DFT-LDA gives the (10-10) HfZrSn surface [No. 189] (20.0 Å film) a D(E) averaged from about 0.2 eV below to about 0.2 eV above E_F of 0.820 states/eV per atom.
DFT (r2SCAN) predicts that a v_La× center (site 1 of 4) in La7Ir2Te2 [No. 44] (33-atom cell) has a D(E) averaged from about 0.4 eV below to about 0.4 eV above E_F of 0.962 states/eV per atom.
hybrid DFT (HSE06) predicts that a Mg_Zn center in BaZn3P3 [No. 223] (1 in 12) has a substitution energy of -0.4 eV.
DFT (PBEsol) predicts that the (100) Cs2SrSn2S4 surface [No. 12] (7.9 Å film) has an E_surf of 0.2 J/m^2.